DFT results

Q: What does rev-vdW-DF2 give for WMoSe2Te2 (P-6m2) (-1.2% isotropic strain within the (0001) plane)?
A: The lattice constant a is 3.377 Å, the lattice constant c is 13.63 Å, the density is 8.549 g/cm³, the mean distance to the nearest neighbour is 2.635 Å, the shortest distance from W to its first shell of neighbours is 2.715 Å and the longest distance from W to its first shell of neighbours is 2.715 Å.

Task: estimate the PET-OMAD-S (machine-learned potential) result for ordered CdS0.75Te0.25 (R-3m).
Answer: bulk modulus 71 GPa